Computed values

aqueous [SiF2(OH)2(H2O)], trigonal bipyramidal, singlet by B3LYP-D4/C-PCM with 12 explicit outer waters -> average Si–F bond length 1.671 Å, d_avg(Si–OH) 1.652 Å, mean Si–O(water) bond distance 1.851 Å, number of H-bonds donated to outer-shell waters 4, count of accepted hydrogen bonds from outer-sphere water 4
[SiF4(H2O)2] species in an aqueous medium, six-coordinate octahedral, total spin 0 by B3LYP-D4/C-PCM with 12 explicit outer waters -> average Si–F bond length 1.684 Å, mean Si–O(water) bond distance 1.839 Å, number of H-bonds donated to outer-shell waters 4, count of accepted hydrogen bonds from outer-sphere water 4
[SiF(OH)3] species in an aqueous medium, tetrahedral geometry, singlet state by B3LYP-D4/C-PCM with 12 explicit outer waters -> average Si–F bond length 1.612 Å, d_avg(Si–OH) 1.622 Å, number of H-bonds donated to outer-shell waters 3, count of accepted hydrogen bonds from outer-sphere water 3
aqueous [SiF6]²⁻, octahedral, singlet by B3LYP-D4/C-PCM with 12 explicit outer waters -> average Si–F bond length 1.709 Å, number of H-bonds donated to outer-shell waters 0.00, count of accepted hydrogen bonds from outer-sphere water 6